We ran DFT (PBEsol) on MgCd2S2Te (space group P3m1) (+1.5% biaxial strain in the (0001) plane) and found that its lowest optical-branch frequency at the BZ center (negative for an imaginary mode) is 29.35 1/cm. When InGa3P3Sb (space group P3m1) (+1.6% biaxial strain in the (11-20) plane) is calculated with DFT (PBEsol), the strain energy Es is 5.004 meV/atom and the ⟨σ∥⟩ (tension positive) is 2.167 GPa. We ran PET-MAD-S 1.6 (machine-learned potential) on LiAlS2 (space group P-3m1) (remark: without LO-TO splitting) and found that its maximum zone-center phonon frequency (no LO-TO splitting) is 506 1/cm. When H5NBr2 (space group Imm2) (at 6 GPa) is calculated with DFT-LDA, the calculated Eg (direct) is 5.776 eV. When ZrPdAl2 (space group Cmcm) is calculated with AM05, the volume per atom is 16.8 Å3/atom. We ran MS-B86bl on AgTeF6 (space group Fm-3m) (+2.4% biaxial strain in the (111) plane) and found that its volume per atom is 21.1 Å3/atom. When Li2CdPbO4 (space group I-42m) is calculated with DFT (PBEsol), the shear modulus (VRH average) is 21.44 GPa, the Young's modulus E in the Hill approximation is 57.38 GPa, the elastic stiffness constant C11 is 158.0 GPa, the elastic stiffness constant C12 is 71.41 GPa and the elastic stiffness constant C13 is 60.29 GPa. We ran rVV10 on Ge3O4 (space group P21/c) and found that its volume per atom is 13.7 Å3/atom. We ran N12-SX on ZrTe (space group P-6m2) (+1.5% uniaxial strain along [11-20]) and found that its calculated band gap is 0.00 eV. We ran HSE06 hybrid DFT on Mg2NiZn3 (space group R-3m) and found that its bulk modulus is 82 GPa. When Ta2VSi2Ge (space group Cmmm) is calculated with AM05 (remark: doubtful: it includes the strain energy of another functional's geometry), the E_f is -0.27 eV/atom. When WCoPt (space group Imm2) is calculated with HSE06 hybrid DFT, the volume per atom is 13.5 Å3/atom. We ran PBEsol+SOC on SrPdAuAg (space group I-4m2) and found that its calculated band gap is 0.00 eV. When RhCuAg3 (space group Cm) is calculated with MACE-MPA-0 (machine-learned potential), the E_f is 0.18 eV/atom. When Y4CNO2 (space group I4/mmm) (on the lattice of Sc4CNO2) is calculated with r2SCAN meta-GGA, the phonon-induced electrical resistivity parallel to the basal plane at 300 K is 11.58 μΩ-cm, the c-axis resistivity due to electron-phonon scattering at 300 K is 13.64 μΩ-cm, the λ is 0.291 and the mean free path le of conduction electrons at 300 K is 16.16 nm. We ran DFT (PBEsol) on Co7Al (space group Fm-3m) (remark: without LO-TO splitting) and found that its maximum zone-center phonon frequency (no LO-TO splitting) is 387 1/cm.